| Compound | Symmetry | Theory | Remark | Formation energy referenced to the P2/c phases of ZrTiO4 and HfTiO4 [meV atom⁻¹] |
|---|---|---|---|---|
| Ti2ZrHfO8 | P2, monoclinic | r²SCANh | doubtful: it includes the strain energy of another functional's geometry | 0.219 |